[r2SCAN+rVV10] C12H10CrO6 (P21): nearest neighbours (H–C) = 1.08 Å, nearest neighbours (C–O) = 1.16 Å, nearest neighbours (C–C) = 1.40 Å, nearest neighbours (Cr–C) = 1.82 Å
[r2SCAN+U] K2NiF4-type Sr2CrO4: quadrupole coupling size (Cr) = 30.7 MHz, highest NQR line (Cr) = 15.8 MHz
[DFT-r2SCAN] TiNi15Zn4 (P4/mmm, No. 123): nearest neighbours (Ni–Ni) = 2.49 Å, nearest neighbours (Ni–Zn) = 2.49 Å, nearest neighbours (Ti–Ni) = 2.51 Å
[DFT-r2SCAN] Rh2ZnAl8 (C2/m, No. 12): elastic constant (C46) = 0.7 GPa